Calculated properties

According to PET-OMat-S (machine-learned potential), ordered Sr0.5Ca0.5CuAs (P-3m1) has a C44 of 35.29 GPa, a Hill-averaged Poisson ratio of 0.219, a longitudinal wave speed cL in a polycrystal of 4.742 km/s, a polycrystalline transverse sound velocity of 2.843 km/s and a θD from elastic constants of 337.3 K. According to PET-OMat-S (machine-learned potential), MgAu2Al (P63/mmc) has a C44 of 33.99 GPa, a Hill-averaged Poisson ratio of 0.325, a longitudinal wave speed cL in a polycrystal of 3.779 km/s, a polycrystalline transverse sound velocity of 1.926 km/s and a θD from elastic constants of 243.8 K.